Computed values

We ran LAK with a full core hole on r2SCAN geometries on an O atom (neighbours Ga at 1.80 Å (which has 4 O), Ga at 1.90 Å (5 O), Ga at 2.10 Å (5 O)) in non-crystalline In-Ga oxide of metal composition In:Ga = 1:5 (quenched structure 4, no defects, broadening of 1 eV, energy axis shifted so the ZnO peak matches experiment) (remark: not checked against measurements; a learned potential made the glass) and found that its absolute height of the 1st of 2 peaks in the oxygen K-edge absorption spectrum is 0.90 Mb and its O K-edge absorption cross section at the 2nd of 2 peaks is 1.05 Mb.
We ran r2SCAN with half a core hole on an O atom (neighbours Ga at 1.86 Å (which has 5 O), Ga at 1.86 Å (3 O); 3.15 Å from the defect) at an O vacancy (charge 0; the missing O was bonded to 3 Ga; nearest metals Ga at 1.5 Å, Ga at 1.7 Å, Ga at 2.5 Å, Ga at 3.3 Å and Ga at 3.5 Å) in amorphous 1:4:1 indium-gallium-zinc oxide (broadening width 1 eV, energies corrected to reproduce the experimental peak in ZnO) (remark: not checked against measurements; a learned potential made the glass) and found that its absolute height of the 1st of 4 peaks in the oxygen K-edge absorption spectrum is 1.21 Mb, its O K-edge absorption cross section at the 2nd of 4 peaks is 0.98 Mb, its maximum cross-section of the 3rd of 4 peaks in the O K-edge absorption spectrum is 0.53 Mb and its photoabsorption cross-section σ at O K-edge peak 4 of 4 is 0.48 Mb.
When an O atom (neighbours In at 2.06 Å (which has 5 O), In at 2.07 Å (6 O), In at 2.13 Å (5 O)) in amorphous 3:2:1 indium-gallium-zinc oxide (quenched structure 6, no defects, broadening of 1 eV, energy axis shifted so the ZnO peak matches experiment) is calculated with r2SCAN with a full core hole (remark: not checked against measurements; a learned potential made the glass), the absolute height of the 1st of 3 peaks in the oxygen K-edge absorption spectrum is 0.99 Mb, the O K-edge absorption cross section at the 2nd of 3 peaks is 0.64 Mb and the maximum cross-section of the 3rd of 3 peaks in the O K-edge absorption spectrum is 0.74 Mb.
We ran LAK with a full core hole on r2SCAN geometries on an O atom (of a hydroxyl; neighbours Ga at 1.88 Å (which has 4 O), Ga at 1.94 Å (5 O); H at 0.976 Å; 0.98 Å from the defect) at interstitial H (charge +1; as a hydroxyl; nearest metals Ga at 2.5 Å, Ga at 2.5 Å, Ga at 2.8 Å, Ga at 2.9 Å and Ga at 3.2 Å) in amorphous Ga2O3 (1 eV broadening, energy scale calibrated to ZnO's measured peak) (remark: not checked against measurements; a learned potential made the glass; includes a lasting rearrangement of the glass) and found that its absolute height of the 1st of 2 peaks in the oxygen K-edge absorption spectrum is 1.45 Mb and its O K-edge absorption cross section at the 2nd of 2 peaks is 1.23 Mb.
We ran LAK with a full core hole on r2SCAN geometries on an O atom (neighbours Ga at 1.82 Å (which has 4 O), Zn at 2.04 Å (5 O), In at 2.11 Å (6 O)) in amorphous 1:3:2 indium-gallium-zinc oxide (quenched structure 5, no defects, broadening of 1 eV, energy axis shifted so the ZnO peak matches experiment) (remark: not checked against measurements; a learned potential made the glass) and found that its absolute height of the 1st of 4 peaks in the oxygen K-edge absorption spectrum is 0.89 Mb, its O K-edge absorption cross section at the 2nd of 4 peaks is 0.93 Mb, its maximum cross-section of the 3rd of 4 peaks in the O K-edge absorption spectrum is 0.43 Mb and its photoabsorption cross-section σ at O K-edge peak 4 of 4 is 0.45 Mb.
When an O atom (of a hydroxyl; neighbours Ga at 1.85 Å (which has 4 O), In at 2.16 Å (5 O); H at 0.990 Å; 0.99 Å from the defect) at interstitial H (charge +1; as a hydroxyl; nearest metals Ga at 2.4 Å, Ga at 2.6 Å, In at 2.8 Å, Zn at 3.1 Å and In at 3.3 Å) in amorphous 1:1:2 indium-gallium-zinc oxide (broadening width 1 eV, energies corrected to reproduce the experimental peak in ZnO) is calculated with r2SCAN with a full core hole (remark: not checked against measurements; a learned potential made the glass), the absolute height of the 1st of 2 peaks in the oxygen K-edge absorption spectrum is 0.86 Mb and the O K-edge absorption cross section at the 2nd of 2 peaks is 1.25 Mb.
We ran LAK with a full core hole on r2SCAN geometries on an O atom (neighbours Zn at 1.83 Å (which has 3 O), Ga at 1.85 Å (4 O), Ga at 2.15 Å (5 O)) in low-density amorphous InGaZnO<sub>4</sub> (4.75 g/cm³) (quenched structure 8, no defects, broadening of 1 eV, energy axis shifted so the ZnO peak matches experiment) (remark: not checked against measurements; a learned potential made the glass) and found that its absolute height of the 1st of 4 peaks in the oxygen K-edge absorption spectrum is 0.93 Mb, its O K-edge absorption cross section at the 2nd of 4 peaks is 0.66 Mb, its maximum cross-section of the 3rd of 4 peaks in the O K-edge absorption spectrum is 0.71 Mb and its photoabsorption cross-section σ at O K-edge peak 4 of 4 is 0.46 Mb.
When an O atom (of a hydroxyl; neighbours Ga at 1.94 Å (which has 5 O), Ga at 2.03 Å (6 O), Zn at 2.10 Å (4 O); H at 0.973 Å; 0.97 Å from the defect) at interstitial H (charge +1; as a hydroxyl; nearest metals Ga at 2.5 Å, Zn at 2.6 Å, Zn at 2.7 Å, Ga at 2.8 Å and Zn at 3.0 Å) in non-crystalline Ga-Zn oxide of metal composition Ga:Zn = 1:2 (broadening width 1 eV, energies corrected to reproduce the experimental peak in ZnO) is calculated with r2SCAN with half a core hole (remark: not checked against measurements; a learned potential made the glass; includes a lasting rearrangement of the glass), the absolute height of the 1st of 3 peaks in the oxygen K-edge absorption spectrum is 1.37 Mb, the O K-edge absorption cross section at the 2nd of 3 peaks is 1.03 Mb and the maximum cross-section of the 3rd of 3 peaks in the O K-edge absorption spectrum is 0.80 Mb.
We ran r2SCAN with a full core hole on an O atom (neighbours Zn at 1.92 Å (which has 4 O), In at 2.06 Å (5 O), In at 2.14 Å (6 O)) in amorphous 10:1:1 indium-gallium-zinc oxide (quenched structure 3 without defects, reorganized into a lower-energy form, spectrum broadened by 1 eV, energy scale aligned using the measured ZnO peak) (remark: not checked against measurements; a learned potential made the glass) and found that its absolute height of the 1st of 4 peaks in the oxygen K-edge absorption spectrum is 0.84 Mb, its O K-edge absorption cross section at the 2nd of 4 peaks is 0.82 Mb, its maximum cross-section of the 3rd of 4 peaks in the O K-edge absorption spectrum is 0.84 Mb and its photoabsorption cross-section σ at O K-edge peak 4 of 4 is 0.41 Mb.
We ran r2SCAN with a full core hole on an O atom (neighbours In at 2.13 Å (which has 5 O), In at 2.14 Å (5 O), In at 2.25 Å (6 O), In at 2.37 Å (6 O)) in non-crystalline In-Zn oxide of metal composition In:Zn = 5:1 (quenched structure 1 without defects, reorganized into a lower-energy form, spectrum broadened by 1 eV, energy scale aligned using the measured ZnO peak) (remark: not checked against measurements; a learned potential made the glass) and found that its absolute height of the 1st of 2 peaks in the oxygen K-edge absorption spectrum is 1.31 Mb and its O K-edge absorption cross section at the 2nd of 2 peaks is 0.69 Mb.
We ran r2SCAN with half a core hole on an O atom (neighbours Zn at 2.04 Å (which has 4 O), In at 2.17 Å (5 O), In at 2.18 Å (5 O), In at 2.50 Å (5 O); 2.21 Å from the defect) at an O vacancy (charge +2; the missing O was bonded to 3 In and 1 Zn; nearest metals Zn at 2.1 Å, In at 2.4 Å, In at 2.5 Å, In at 3.0 Å and Zn at 3.7 Å) in non-crystalline In-Zn oxide of metal composition In:Zn = 2:1 (broadening width 1 eV, energies corrected to reproduce the experimental peak in ZnO) (remark: not checked against measurements; a learned potential made the glass; includes a lasting rearrangement of the glass) and found that its absolute height of the 1st of 3 peaks in the oxygen K-edge absorption spectrum is 1.10 Mb, its O K-edge absorption cross section at the 2nd of 3 peaks is 0.97 Mb and its maximum cross-section of the 3rd of 3 peaks in the O K-edge absorption spectrum is 0.73 Mb.
When an O atom (neighbours Zn at 1.99 Å (which has 3 O), Zn at 2.06 Å (4 O), In at 2.12 Å (5 O), In at 2.19 Å (6 O); 2.0 Å from the defect) at an O vacancy (charge 0; the missing O was bonded to 3 In and 1 Zn; nearest metals In at 1.8 Å, In at 2.0 Å, Zn at 2.5 Å, In at 2.7 Å and In at 3.5 Å) in amorphous In-Zn oxide (In:Zn = 1:3) (1 eV broadening, energy scale calibrated to ZnO's measured peak) is calculated with r2SCAN with half a core hole (remark: not checked against measurements; a learned potential made the glass; it may ionize in a larger cell), the absolute height of the 1st of 3 peaks in the oxygen K-edge absorption spectrum is 1.39 Mb, the O K-edge absorption cross section at the 2nd of 3 peaks is 0.77 Mb and the maximum cross-section of the 3rd of 3 peaks in the O K-edge absorption spectrum is 0.64 Mb.